Simulation summary

compound; space group; functional; bulk modulus [GPa]
Cs6RbSiAs7S15; No. 1; DFT-r2SCAN; 10
TiRh11; No. 164; DFT-r2SCAN; 273